{"compound": "Ti(NO3)4(s)", "system": "molecular crystal in the P21/c structure, primitive cell of 4 formula units", "method": "rev-vdW-DF2", "remark": "this method missed its lab check on differences between like compounds", "ΔE_ZPE (gas minus crystal) [kJ/mol]": -3.4}
{"compound": "amorphous SiO2 with one OH group to six Si (modelled as Si36O75H6)", "system": "reaction Si-O + HCl → Si-Cl + H-O of one molecule with one Si-O bond, at one 1.64 Å bond picked as typical, with the attacked Si bonded to 4 O, and the leaving O to 2 Si at an angle of 132° to the bond", "method": "rev-vdW-DF2 on r2SCAN+rVV10 geometries", "remark": "the same calculation in r2SCAN+rVV10 missed its lab check on reaction energies; the glass is a bond-switching model; includes a lasting rearrangement of the glass", "reaction energy ΔE referenced to the isolated molecule and the bare glass, negative if favorable [eV]": 0.49}
{"compound": "tetragonal (P42/nmc) ZrO2 with Al on 3.12% of the cation sites, Sc on 3.12% of the cation sites and compensating vacancies on 1.56% of the O sites", "system": "stress-free, one quasi-random Zr30AlScO63 cell", "method": "r2SCAN+rVV10", "mass density [g/cm3]": 5.950, "effective polar-mode frequency [cm-1]": 219}
{"compound": "W", "space_group": "Im-3m, cubic", "system": "substitutional Ta on the W site at the 1/2⟨111⟩ screw dislocation, b = 1/2⟨111⟩, ξ ∥ ⟨111⟩, defect repeated periodically every 8.2 Å along the line", "method": "GGA-PBEsol", "remark": "the same calculation in r2SCAN missed its lab check; only the best place tried, as it's hardly bound or is repelled", "dislocation binding energy Eb (Eb > 0 means attraction) [eV]": 0.00}
{"compound": "the gas-phase dissociative ionization e⁻ + WH4 → WH3 + H⁺ + 2 e⁻", "method": "B2GP-PLYP-D3(BJ)//ωB97X-D3(BJ)", "remark": "not checked against measurements", "thermodynamic energy threshold E_thr at 0 K [eV]": 16.47}
{"compound": "HF2⁻ attack on a Ge(GeH3)2(OH)-SiH3 cluster representing SiGe with Ge–Si bond rupture in aqueous medium", "system": "with 3 extra water molecules treated explicitly, 1 mol L⁻¹ etchant, direct pathway involving no adduct", "method": "ωB97M-V/SMD//B3LYP-D4", "remark": "this method missed its lab check", "G_rel of the reactant complex (RC) at 25 °C, with the infinitely separated reactants set to zero [kJ/mol]": 20.7, "free energy ΔG at 25 °C of the first activated complex, in which Ge-F forms as Ge-Si breaks, taking the separated reactants as zero [kJ/mol]": 145.3, "relative Gibbs energy ΔG of the intermediate (bond cleaved, incoming group bound to the central atom, 25 °C, separated reactants as zero) [kJ/mol]": 135.7, "ΔG(separated reactants → TS2) at 25 °C (H transfer) [kJ/mol]": 141.9, "Gibbs free energy of the product complex relative to the separated reactants at 25 °C [kJ/mol]": -4.0}
{"compound": "bare α-Al2O3(0001)", "system": "ordered monolayer of the phosphonic acid C12H24F3O3P (R-PO(OH)2 → RPO3H* + H*, R = 12,12,12-trifluorododecyl, H* on a surface anion), 3.83 molecules per nm², 3 per cell", "method": "r2SCAN+rVV10 on rev-vdW-DF2 geometries", "remark": "not checked against measurements; includes a rearrangement of the surface", "SAM formation energy per molecule vs the unfunctionalized surface and gas-phase precursor (negative if exothermic) [eV]": -4.63}
{"compound": "gas-phase reaction H2O + SiH(OSiH3)3 → H2 + Si(OH)(OSiH3)3", "system": "second reactant: a molecular model of a hydride; surface modeled: silica", "method": "r2SCAN-D4//ωB97X-D3(BJ)", "remark": "not checked against measurements", "enthalpy change of the reaction at 298 K [kJ/mol]": -114.0}